Q: What does PBEsol+DMFT give for BaNiO6SbSr (space group F-43m, cubic)?
A: The calculated energy band gap is 0.00 eV.

Q: What does PBEsol+U give for ZnNiO2 (space group Pmmm)?
A: The maximum atom-resolved spin moment is 1.742 μB.

Q: What does HSE06+D3 give for SiTe (space group C2) (+1% uniaxial strain along [100])?
A: The d_max from Te to its first coordination shell is 2.525 angstrom and the avg. transverse strain ε_T is -0.470 %.

Task: estimate the HSE06 hybrid DFT result for Cl3CuNa2 (space group I4/mmm, tetragonal).
Answer: cell volume per atom 20.6 Å^3/atom

Q: What does HSE06 hybrid DFT give for Al2MnTa (space group P4/mmm, tetragonal) (remark: doubtful: it relaxed to a cell whose proportions differ from the given one's by over 8%)?
A: The ΔH_f is -0.22 eV/atom.

Task: estimate the vdW-DF-C09 result for BiO3V (space group R3c, rhombohedral).
Answer: calculated energy band gap 0.00 eV

Q: What does PBEsol+DMFT give for CuNiO2 (space group I4122) (+1% biaxial strain in the (100) plane)?
A: The largest paramagnetic-state d-shell local moment at long times is 1.802 μB and the largest unscreened (instantaneous) d-shell local moment is 1.857 μB.

Task: estimate the GGA-PBEsol result for ScTi2BiO6 (space group I4mm).
Answer: cell volume per atom 14.2 Å^3/atom

Q: What does PET-OMat-S (machine-learned potential) give for In2Al5As4P3 (space group R3m) (at 1 GPa)?
A: The cell volume per atom is 23.6 Å^3/atom.

Q: What does RS-DDH give for O4RbSe (space group P-1, triclinic)?
A: The calculated energy band gap is 7.54 eV.

Task: estimate the PET-MAD-S 1.6+D3(BJ) (machine-learned potential) result for AlF8Nb (space group Amm2, orthorhombic).
Answer: cell volume per atom 13.2 Å^3/atom

Q: What does GGA-PBEsol give for Al2Rb2SSe3 (space group P1, triclinic)?
A: The cell volume per atom is 30.2 Å^3/atom.

Q: What does GW (G₀W₀@r²SCAN) give for Ca5MgSTe5 (space group Cm, monoclinic) (ε_biax = +1.5% in the (100) plane)?
A: The calculated energy band gap is 3.16 eV.

Q: What does PET-OMAD-S+D3(BJ) (machine-learned potential) give for Ag2AlGaTe6Zn2 (space group P1, triclinic)?
A: The ΔH_f is -0.19 eV/atom.

Task: estimate the r2SCAN meta-GGA result for Be2Cd3Te5 (space group Imm2, orthorhombic).
Answer: calculated minimum direct band gap 1.831 eV

Task: estimate the DFT-LDA result for Cr4PtPd2Ni3 (space group P4mm) (remark: not the ground state).
Answer: calculated energy band gap 0.00 eV